DFT results

[r2SCAN] LaMg₆Sn₂ in No. 123: interband ε2 (0.5 eV) = 76, interband ε2 (0.75 eV) = 65, interband ε2 (1 eV) = 48, interband ε2 (1.25 eV) = 36, interband ε2 (1.5 eV) = 36, interband ε2 (2 eV) = 24
[r2SCAN] RhPd₆Ag in No. 123 (remark: metallic, and in good metals electrons carry most of the heat): bulk over shear modulus = 2.77, longitudinal sound speed = 4.73 km/s, transverse sound speed = 2.34 km/s, mean sound speed = 2.62 km/s, Debye temperature = 316 K, minimum lattice thermal conductivity = 0.86 W/(m K)
[r2SCAN+rVV10] CsIrP in No. 129: nearest neighbours (Ir–P) = 2.35 Å, nearest neighbours (Cs–P) = 3.49 Å
[r2SCAN+U] Fr₃Pu₂Cl₈ in No. 2: volume = 40.3 Å³ per atom
[r2SCAN] Eu(BH4)2 in Fdd2: nearest neighbours (B–H) = 1.22 Å, nearest neighbours (Eu–H) = 2.44 Å
[r2SCAN] TiAgSn in No. 194: sizes of spin moments (with spin-orbit coupling, Ti) = 0.95 μB
[r2SCAN] Sc5RuPt4 in P4/mmm: formation energy = -1.19 eV per atom
[r2SCAN] ordered SrGe₀.₇₅Si₀.₂₅ in No. 25: nearest neighbours (Ge–Si) = 2.57 Å, nearest neighbours (Ge–Ge) = 2.62 Å, nearest neighbours (Sr–Ge) = 3.27 Å, nearest neighbours (Sr–Si) = 3.29 Å
[r2SCAN] Ba₆MgAg₃ in No. 11: mean Bader charge (Ba) = 0.87 e, mean Bader charge (Mg) = -0.86 e, mean Bader charge (Ag) = -1.44 e
[r2SCAN+rVV10] C18H24Br4I2S8 in C2/m: nearest neighbours (C–H) = 1.09 Å, nearest neighbours (C–C) = 1.39 Å, nearest neighbours (C–S) = 1.71 Å, nearest neighbours (I–Br) = 2.71 Å
[r2SCAN] ThRu3Si2 in P6/mmm: interband ε2 (3 eV) = 15, interband ε2 (5 eV) = 7.0
[r2SCAN] Zr₂Ta in No. 12: formation energy = 0.10 eV per atom